Simulation summary

Compound	Space group	System	Theory	Remark	Result
gaseous AgF2	-	name: silver difluoride	binary-encounter-Bethe (BEB) theory on Hartree-Fock orbitals with an ωB97M-V threshold	not checked against measurements; Hartree-Fock's electronic state may differ from DFT's	σ_max (total electron-impact ionization) 6.33 Å²; electron energy at the ionization cross section maximum 114 eV
clean (110) facet of W	-	reaction [C4H7O]* + Ru(EtCp)2 → EtCp* + [C4H7O]Ru(EtCp)* (Ru(EtCp)2 = bis(ethylcyclopentadienyl)ruthenium) at a full inhibitor layer of butanal (bound by butanal → C4H7O* + ½ H2; 4.0 per nm²), 1.48 nm² cell	optB88-vdW//r2SCAN+rVV10	not checked against measurements; from a constrained structure, not a true saddle	transition-state level, with the zero of energy at the separated reactants 4.86 eV; barrier height measured from the adsorbed state 5.75 eV
the Σ9 (111)/(-1-15)[1-10] asymmetric tilt grain boundary in fcc Au	-	-	DFT-r2SCAN	may depend on the cell's size	distance from the centre of the largest interstitial void to the nearest atomic nucleus 2.21 Å
monoclinic HfO2	P21/c	Mo on Hf's site, in its lowest form at each charge	DFT-HSE06	the supercell may bias an open shell's anisotropy; not checked against measurements	defect level E(+1/0) − E_v, hydrostatic strain with ΔV/V₀ = -1.5% 2.636 eV; defect level E(+1/0) − E_v, hydrostatic strain with ΔV/V₀ = +1.5% 2.575 eV; ε(+1/0) − E_VBM at -2% biaxial (001) strain 2.795 eV; ε(+1/0) − E_VBM at +2% biaxial (001) strain 2.469 eV; (+1/0) charge transition level above the VBM at -1% strain under uniaxial stress along [100] 2.653 eV; (+1/0) charge transition level above the VBM at +1% strain under uniaxial stress along [100] 2.541 eV
dissociative electron attachment to gas-phase WCl5(OH) producing WCl5⁻ and OH	-	-	PBE0-D3(BJ)//ωB97X-D3(BJ)	not checked against measurements	thermochemical threshold at 0 K -0.47 eV
displacement of 3 H2O from aqueous [Bi(H2O)8]³⁺ by one C3H3N2⁻ anion to form [Bi(C3H4N2)(OH)(H2O)4]²⁺	-	ligand, in any protonation state: pyrazole	ωB97M-V/SMD//B3LYP-D4 with 12 explicit outer waters	this method missed its lab check; the method's mean absolute error on like measurements is 1.8 log units	log K for binding at 25 °C 13.8; standard-state reaction Gibbs free energy (25 °C) -78.8 kJ mol⁻¹
Cu/Cu(111), single adatom at a B-type step with alternating Cu and Co edge atoms	-	-	transition-state theory on PBEsol	the same calculation in r2SCAN+rVV10 missed its lab check on barriers; the added element's arrangement is assumed	step-down hop rate per path at 25 °C 74000 s⁻¹; step-down hop rate per path at 100 °C 2.3e+06 s⁻¹; step-down hop rate per path at 250 °C 1.2e+08 s⁻¹; step-down hop rate per path at 400 °C 1e+09 s⁻¹
wurtzite gallium mononitride	-	P substitutional on N (P_N), charge +1, spin 1/2, about C1 symmetry, nucleus: Ga with 3 N at 1.91 to 1.93 Å and 1 P at 2.25 Å, 2.25 Å from the atom with the most spin	DFT-HSE06	the isotropic part lacks core polarization	isotropic hf interaction constant a of ⁶⁹Ga -78.4 MHz; axial hyperfine coupling constant b of ⁶⁹Ga (with A∥ = a + 2b) 12.9 MHz